Task: estimate the GGA-PBEsol result for a slab cut parallel to the (110) plane of InGaBi2 (about 13 Å thick (on the ordered crystal's own axes)) (remark: doubtful).
Answer: density of states within about 0.2 eV of the Fermi level 0.410 states/eV per atom